Crystal, Symmetry, Method, Volume [Å³/atom]
ordered Cd0.75Zn0.25S, "P-43m, No. 215", r2SCAN, 23.8
rock-salt PaC, -, PBEsol, 15.9
CuSn2As3, Cc, r2SCAN, 25.6
MgGe2O5, "Pbam, No. 55", HSE06, 10.1
Mg2Al2Te2Se3, "P-3m1, No. 164", rev-vdW-DF2, 26.3
Tl2MgF4, I4/mmm, r2SCAN, 16.3
Ag2ZnSiSe4, I-4, r2SCANh, 24.1
Ag8In, "I4/mmm, No. 139", r2SCAN, 17.8
Ni2ScO4, "I41/a, No. 88", r2SCAN, 9.5
Ca2VWO6, "P21/c, No. 14", r2SCAN, 11.5
MnTiSe4, "P2/m, No. 10", r2SCAN, 22.9
Mn13Fe2, "P-1, No. 2", r2SCAN, 14.1
Er4GeS2, Cmcm, r2SCAN, 22.7
BiPd2Te3, "P3m1, No. 156", r2SCAN+rVV10, 24.9
VSO4, "Cmcm, No. 63", r2SCAN+U, 11.6
Bi2TiO5, "Cmc21, No. 36", HSE06, 16.0